Simulation summary

Mn2SiB2 [Cmmm] by r2SCAN meta-GGA => absorption of a small sphere in water (400 to 700 nm) 15 μm²/μm³, absorption of a small sphere in water (700 to 1350 nm) 5.2 μm²/μm³
La<sub>2</sub>NiCuBi<sub>4</sub> [P-4m2] by r2SCAN+rVV10 => absorption of a small sphere in water (400 to 700 nm) 17 μm²/μm³, absorption of a small sphere in water (700 to 1350 nm) 6.7 μm²/μm³
Ta<sub>2</sub>MoMn [Fm-3m] by r2SCAN meta-GGA => absorption of a small sphere in water (400 to 700 nm) 8.2 μm²/μm³, absorption of a small sphere in water (700 to 1350 nm) 5.1 μm²/μm³
WRhPt<sub>2</sub> [Pmmn] by r2SCAN meta-GGA => absorption of a small sphere in water (400 to 700 nm) 6.6 μm²/μm³, absorption of a small sphere in water (700 to 1350 nm) 2.9 μm²/μm³
Pd<sub>8</sub>Al<sub>2</sub>S [C2/m] by r2SCAN meta-GGA => absorption of a small sphere in water (400 to 700 nm) 17 μm²/μm³, absorption of a small sphere in water (700 to 1350 nm) 5.9 μm²/μm³
MnZn<sub>6</sub> [Fm-3m] by r2SCAN meta-GGA => absorption of a small sphere in water (400 to 700 nm) 11 μm²/μm³, absorption of a small sphere in water (700 to 1350 nm) 3.1 μm²/μm³
La<sub>5</sub>Ni<sub>5</sub>Zn<sub>2</sub> [C2/m] by r2SCAN meta-GGA => absorption of a small sphere in water (400 to 700 nm) 14 μm²/μm³, absorption of a small sphere in water (700 to 1350 nm) 5.2 μm²/μm³
AgGa2Sn2 [P4/mbm] by r2SCAN meta-GGA => absorption of a small sphere in water (400 to 700 nm) 5.8 μm²/μm³, absorption of a small sphere in water (700 to 1350 nm) 1.6 μm²/μm³
Sc2Ni3Rh3 [Pmmm] by r2SCAN meta-GGA => absorption of a small sphere in water (400 to 700 nm) 12 μm²/μm³, absorption of a small sphere in water (700 to 1350 nm) 4.7 μm²/μm³
Mg2In2Bi [P-1] by r2SCAN+rVV10 => absorption of a small sphere in water (400 to 700 nm) 7.1 μm²/μm³, absorption of a small sphere in water (700 to 1350 nm) 2.3 μm²/μm³
Mn<sub>2</sub>AlC [P6<sub>3</sub>/mmc] by r2SCAN meta-GGA => absorption of a small sphere in water (400 to 700 nm) 12 μm²/μm³, absorption of a small sphere in water (700 to 1350 nm) 4.8 μm²/μm³
C14 Laves phase MgZn<sub>2</sub> by r2SCAN meta-GGA => absorption of a small sphere in water (400 to 700 nm) 6.3 μm²/μm³, absorption of a small sphere in water (700 to 1350 nm) 2.1 μm²/μm³
TiZn<sub>13</sub> [C2/m] by r2SCAN meta-GGA => absorption of a small sphere in water (400 to 700 nm) 9.6 μm²/μm³, absorption of a small sphere in water (700 to 1350 nm) 3.1 μm²/μm³
YMg<sub>11</sub>Ag [C2/m] by r2SCAN meta-GGA => absorption of a small sphere in water (400 to 700 nm) 10 μm²/μm³, absorption of a small sphere in water (700 to 1350 nm) 3.3 μm²/μm³
AuCa3N [Pnma] by r2SCAN meta-GGA => absorption of a small sphere in water (400 to 700 nm) 19 μm²/μm³, absorption of a small sphere in water (700 to 1350 nm) 24 μm²/μm³
YNi<sub>3</sub>Cu<sub>9</sub> [C2/m] by r2SCAN meta-GGA => absorption of a small sphere in water (400 to 700 nm) 17 μm²/μm³, absorption of a small sphere in water (700 to 1350 nm) 4.6 μm²/μm³